Calculated properties

At the DFT (PBEsol) level, a random distribution of W on the Ti sublattice of NTi (space group Fm3̄m) (12.0 per 100 lattice sites, or 24% of the Ti sites) shows a shortest distance from W to the nearest W of 2.62 Å, a shortest distance from W to the nearest Ti of 2.66 Å, a shortest distance from W to the nearest N of 2.06 Å, a shortest distance from Ti to the nearest Ti of 2.84 Å, a shortest distance from Ti to the nearest N of 1.98 Å and a shortest distance from N to the nearest N of 2.77 Å.